Simulation summary

According to r2SCAN meta-GGA, LaNi2Si3 [I4/mmm] has a mean Bader basin volume (La) of 19.6 Å³, a mean Bader basin volume (Ni) of 14.4 Å³ and a mean Bader basin volume (Si) of 16.5 Å³. According to r2SCAN+U, SrCo3O6 [C2/m] has a mean Bader basin volume (Sr) of 18.9 Å³, a mean Bader basin volume (Co) of 7.0 Å³ and a mean Bader basin volume (O) of 13.0 Å³. According to r2SCAN meta-GGA, ZnBeCr4S8 [F-43m] has a mean Bader basin volume (Zn) of 12.9 Å³, a mean Bader basin volume (Be) of 2.3 Å³, a mean Bader basin volume (Cr) of 9.5 Å³ and a mean Bader basin volume (S) of 23.1 Å³. At the r2SCAN+rVV10 level, tetragonal NdKTe4 [P4/nbm, #125] shows a mean Bader basin volume (K) of 22.2 Å³, a mean Bader basin volume (Nd) of 20.9 Å³ and a mean Bader basin volume (Te) of 41.2 Å³. At the r2SCAN+U level, cubic MoNaFr2F6 [Fm-3m, #225] shows a mean Bader basin volume (Fr) of 34.6 Å³, a mean Bader basin volume (Na) of 8.8 Å³, a mean Bader basin volume (Mo) of 12.4 Å³ and a mean Bader basin volume (F) of 15.1 Å³. At the r2SCAN meta-GGA level, hexagonal GaNi3Nb2 [P6_3/mmc, #194] shows a mean Bader basin volume (Nb) of 14.6 Å³, a mean Bader basin volume (Ni) of 12.6 Å³ and a mean Bader basin volume (Ga) of 12.9 Å³. At the r2SCAN meta-GGA level, tetragonal Cr4ZrSc [I-4m2, #119] shows a mean Bader basin volume (Sc) of 12.0 Å³, a mean Bader basin volume (Zr) of 17.8 Å³ and a mean Bader basin volume (Cr) of 18.3 Å³. At the r2SCAN+rVV10 level, monoclinic Hg3CsBr7 [C2/m, #12] shows a mean Bader basin volume (Cs) of 38.2 Å³, a mean Bader basin volume (Hg) of 24.0 Å³ and a mean Bader basin volume (Br) of 35.2 Å³. At the r2SCAN+rVV10 level, monoclinic C3H3O3N3 [C2/c, #15] shows a mean Bader basin volume (C) of 3.8 Å³, a mean Bader basin volume (H) of 2.2 Å³, a mean Bader basin volume (O) of 17.7 Å³ and a mean Bader basin volume (N) of 14.0 Å³. At the r2SCAN meta-GGA level, rhombohedral Zn2Ba2CsF9 [R3m, #160] shows a mean Bader basin volume (Cs) of 27.4 Å³, a mean Bader basin volume (Ba) of 23.1 Å³, a mean Bader basin volume (Zn) of 8.7 Å³ and a mean Bader basin volume (F) of 13.5 Å³. According to r2SCAN+rVV10, tetragonal SnMnTl2Te4 [I-42m, #121] has a mean Bader basin volume (Tl) of 29.2 Å³, a mean Bader basin volume (Mn) of 16.4 Å³, a mean Bader basin volume (Sn) of 23.5 Å³ and a mean Bader basin volume (Te) of 39.6 Å³. According to r2SCAN meta-GGA, tetragonal CaRaGe [P4/nmm, #129] has a mean Bader basin volume (Ra) of 38.5 Å³, a mean Bader basin volume (Ca) of 16.3 Å³ and a mean Bader basin volume (Ge) of 52.3 Å³. According to r2SCAN meta-GGA, ScNiPdIn [F-43m] has a mean Bader basin volume (Sc) of 10.4 Å³, a mean Bader basin volume (Ni) of 16.5 Å³, a mean Bader basin volume (Pd) of 20.4 Å³ and a mean Bader basin volume (In) of 18.0 Å³. According to r2SCAN meta-GGA, tetragonal LaCaH5 [I4_1md, #109] has a mean Bader basin volume (Ca) of 13.3 Å³, a mean Bader basin volume (La) of 20.4 Å³ and a mean Bader basin volume (H) of 9.9 Å³. At the r2SCAN meta-GGA level, RbSrNbO4 [P21/m] shows a mean Bader basin volume (Rb) of 28.7 Å³, a mean Bader basin volume (Sr) of 18.2 Å³, a mean Bader basin volume (Nb) of 11.8 Å³ and a mean Bader basin volume (O) of 20.0 Å³. At the r2SCAN meta-GGA level, TaVMn2Fe2Ge2 [P-4m2] shows a mean Bader basin volume (Ta) of 14.9 Å³, a mean Bader basin volume (V) of 10.9 Å³, a mean Bader basin volume (Mn) of 12.1 Å³, a mean Bader basin volume (Fe) of 12.9 Å³ and a mean Bader basin volume (Ge) of 17.0 Å³. According to r2SCAN meta-GGA, orthorhombic potassium sodium hexafluorosilicate (KNaSiF6) [Pnma, #62] has a mean Bader basin volume (K) of 18.9 Å³, a mean Bader basin volume (Na) of 8.6 Å³, a mean Bader basin volume (Si) of 2.3 Å³ and a mean Bader basin volume (F) of 14.9 Å³. At the r2SCAN+rVV10 level, monoclinic MgK2I4 [P2_1/m, #11] shows a mean Bader basin volume (K) of 23.5 Å³, a mean Bader basin volume (Mg) of 7.0 Å³ and a mean Bader basin volume (I) of 59.0 Å³. According to r2SCAN+rVV10, cubic BiNaFr2Br6 [Fm-3m, #225] has a mean Bader basin volume (Fr) of 45.6 Å³, a mean Bader basin volume (Na) of 9.0 Å³, a mean Bader basin volume (Bi) of 21.0 Å³ and a mean Bader basin volume (Br) of 41.0 Å³. At the r2SCAN meta-GGA level, HfTaN [C2/m] shows a mean Bader basin volume (Hf) of 13.6 Å³, a mean Bader basin volume (Ta) of 18.3 Å³ and a mean Bader basin volume (N) of 10.8 Å³. According to r2SCAN meta-GGA, orthorhombic ZnPtMn [Imm2, #44] has a mean Bader basin volume (Mn) of 11.1 Å³, a mean Bader basin volume (Pt) of 20.1 Å³ and a mean Bader basin volume (Zn) of 12.2 Å³. At the r2SCAN+rVV10 level, orthorhombic SnAgRb2Br5 [Cmc2_1, #36] shows a mean Bader basin volume (Rb) of 27.6 Å³, a mean Bader basin volume (Ag) of 24.0 Å³, a mean Bader basin volume (Sn) of 24.1 Å³ and a mean Bader basin volume (Br) of 38.5 Å³. At the r2SCAN meta-GGA level, orthorhombic Ga2Cu9Sc3 [Immm, #71] shows a mean Bader basin volume (Sc) of 11.4 Å³, a mean Bader basin volume (Cu) of 15.4 Å³ and a mean Bader basin volume (Ga) of 15.6 Å³. According to r2SCAN meta-GGA, Li2UGeSe4 [P2/m] has a mean Bader basin volume (Li) of 4.1 Å³, a mean Bader basin volume (U) of 20.6 Å³, a mean Bader basin volume (Ge) of 18.1 Å³ and a mean Bader basin volume (Se) of 34.1 Å³. At the r2SCAN meta-GGA level, tetragonal RhMnZrHf [P4mm, #99] shows a mean Bader basin volume (Hf) of 13.8 Å³, a mean Bader basin volume (Zr) of 13.8 Å³, a mean Bader basin volume (Mn) of 17.2 Å³ and a mean Bader basin volume (Rh) of 21.2 Å³. According to r2SCAN meta-GGA, monoclinic Ga4Zn2Sc3 [C2/m, #12] has a mean Bader basin volume (Sc) of 12.0 Å³, a mean Bader basin volume (Zn) of 18.1 Å³ and a mean Bader basin volume (Ga) of 20.9 Å³. According to r2SCAN meta-GGA, hexagonal Ir3NpB2 [P6/mmm, #191] has a mean Bader basin volume (Np) of 18.1 Å³, a mean Bader basin volume (Ir) of 16.5 Å³ and a mean Bader basin volume (B) of 6.8 Å³. According to r2SCAN meta-GGA, tetragonal AlCo2Mg [P4/mmm, #123] has a mean Bader basin volume (Mg) of 5.3 Å³, a mean Bader basin volume (Co) of 20.1 Å³ and a mean Bader basin volume (Al) of 6.3 Å³. According to r2SCAN+U, monophosphate tungsten bronze W7O25P2 has a mean Bader basin volume (W) of 8.8 Å³, a mean Bader basin volume (P) of 2.8 Å³ and a mean Bader basin volume (O) of 15.2 Å³. According to r2SCAN+rVV10, AgTeSe [P1] has a mean Bader basin volume (Ag) of 25.1 Å³, a mean Bader basin volume (Te) of 33.0 Å³ and a mean Bader basin volume (Se) of 30.4 Å³. At the r2SCAN meta-GGA level, Sc2Pt3Cu3 [Pmmm] shows a mean Bader basin volume (Sc) of 9.4 Å³, a mean Bader basin volume (Pt) of 20.3 Å³ and a mean Bader basin volume (Cu) of 13.1 Å³. According to r2SCAN meta-GGA, Ba2Pd4AuGa3 [P-4m2] has a mean Bader basin volume (Ba) of 24.8 Å³, a mean Bader basin volume (Pd) of 22.5 Å³, a mean Bader basin volume (Au) of 23.9 Å³ and a mean Bader basin volume (Ga) of 17.3 Å³.